{"formula": "aqueous-phase reaction between SiH(OH)(CH3)(SiH3) and HF forming SiF(OH)(CH3)(SiH3) and H2", "case": "undissociated molecules at 1 mol/L in pure water, no explicit solvent", "xc": "ωB97M-V/C-PCM//B3LYP-D4", "remark": "checked against only a few measurements", "G(products) − G(reactants) at 25 °C [kJ mol⁻¹]": -126.5}
{"formula": "reaction between H2O2 and In(OH)2(NHIn(OH)2(H2O))(H2O) in water yielding In(OH)2(OOH)(H2O) and In(OH)2(NH2)(H2O)", "case": "undissociated molecules at 1 mol/L in pure water, no explicit solvent", "xc": "DLPNO-CCSD(T)/CBS//B3LYP-D4 plus ωB97M-V/SMD solvation", "remark": "checked against only a few measurements", "G(products) − G(reactants) at 25 °C [kJ mol⁻¹]": 6.7}
{"formula": "the aqueous reaction H3PO4 + Zr(OH)3(OSi(OH)3) → Si(OH)3(OP(O)(OH)2) + Zr(OH)4", "case": "undissociated molecules at 1 mol/L in pure water, no explicit solvent", "xc": "DLPNO-CCSD(T)/CBS//B3LYP-D4 plus ωB97M-V/SMD solvation", "remark": "checked against only a few measurements", "G(products) − G(reactants) at 25 °C [kJ mol⁻¹]": 21.5}
{"formula": "aqueous-phase reaction between CH3C(O)OOH and Ge(OH)3(SnH3) forming CH3COOH and Ge(OH)3(OSnH3)", "case": "undissociated molecules at 1 mol/L in pure water, no explicit solvent", "xc": "PBE0-D3(BJ)/SMD//B3LYP-D4", "remark": "checked against only a few measurements", "G(products) − G(reactants) at 25 °C [kJ mol⁻¹]": -338.8}